First-principles data

## orthorhombic GdY2Zn6Al6 (No. 69)
PBEsol results
density of states within about 0.4 eV of the Fermi level: 0.351 states/eV per atom
spin polarisation near the Fermi level: -23.09 %
highest zone-centre vibration of the computed cell: 317.2 cm⁻¹
largest spin moment on one atom: 7.043 μB
energy of mixing from YZn2Al2 and GdZn2Al2 in the I4/mmm structure: 0.246 meV/atom

## monoclinic Hf4Se5Te3 (No. 6), two-dimensional (2D) nanosheet, 1-layer slab
rVV10 results
cleavage energy: 0.38 J/m²

## cubic Nb3In (No. 223), Re_In, 1 of 8 replaced
r2SCAN results
remark: doubtful
substitution energy: -0.95 eV

## tetragonal MgSc6SnN8 (No. 111), Si_N (next to 1 Mg and 3 Sc), 1 of 16 replaced
DD-PBE0 results
remark: doubtful
computed widest gap near the Fermi level: 1.075 eV

## YCu2O4 (C2/c), As substituting for O, 1 in 16
PBEsol results
density of states within about 0.4 eV of the Fermi level: 0.323 states/eV per atom
spin polarisation near the Fermi level: 8.28 %
net spin moment of the cell: 2.623 μB
largest spin moment on one atom: 0.446 μB

## La5Sn3Br (P63/mcm), neutral Br vacancy, 36-atom cell, from the pure elements
PET-OMat-S (machine-learned potential) results
formation energy: 3.27 eV

## orthorhombic Ti6TaIn5 (No. 65), (010)-oriented surface, thickness t = 6.6 Å
PBEsol results
computed band gap: 0.00 eV

## tetragonal ScZrGe (No. 129)
r2SCAN+rVV10 results
density of states within about 0.2 eV of the Fermi level: 0.587 states/eV per atom

## tetragonal Zr4CN3 (No. 123), (110)-oriented surface, thickness t = 9.2 Å
MVS results
density of states within about 0.2 eV of the Fermi level: 0.271 states/eV per atom

## trigonal Hf3ZrSe4Te4 (No. 156), P_Te (site 2 of 4), 1 of 12 replaced
rev-vdW-DF2 results
density of states within about 0.4 eV of the Fermi level: 0.260 states/eV per atom

## monoclinic HfZr5N5 (No. 12), (100)-oriented surface, thickness t = 9.6 Å
BEEF-vdW results
remark: doubtful: it includes the strain energy of another functional's geometry
surface energy: 2.74 J/m²

## orthorhombic Pb3Sn2Se5 (No. 71), (010)-oriented surface, thickness t = 9.1 Å
r2SCAN+rVV10 results
surface energy: 0.39 J/m²

## monoclinic SnGe5 (No. 11)
PBEsol results
computed band gap: 0.00 eV

## In5GaN6 (R3)
WC results
computed gap between filled and empty levels: 0.044 eV

## rhombohedral CdZn5S3Se3 (No. 146)
r2SCAN results
lattice constant a: 6.853 Å
lattice constant c: 19.51 Å

## Pt4S2Se3Te3, two-dimensional (2D) nanosheet
r2SCAN+D3(BJ) results
remark: doubtful
electron affinity: 4.13 eV